Simulation summary

r2SCAN+rVV10 run on amorphous silicon nitride with excess silicon and 13 at.% incorporated H (SiN:H, simulated as Si₅₂N₅₆H₁₆), reaction Si-N + HCl → Si-Cl + H-N of one molecule with one Si-N bond, with the unreacted molecule adjacent to a single typical 1.71 Å bond, target Si 4-fold coordinated by N, leaving N 3-fold by Si at 105° and 117° to the bond (remark: the glass is a bond-switching model) finished: d(Si–N) between the attacked and leaving atoms = 1.72 Å, Si···Cl separation of the attacked centre and the guest molecule's Cl = 3.93 Å, distance between the attacking molecule's chlorine and the transferring hydrogen = 1.32 Å, N(leaving)–H(transferred) distance = 3.47 Å